First-principles data

- lattice diffusion of W in Mo: RPBE (remark: the same calculation in r2SCAN missed its lab check) energy of substitutional W relative to the lowest-energy W configuration there 0.00 eV, relative energy of the substitutional W–vacancy pair on Mo sites, referenced to the most stable W state there 2.76 eV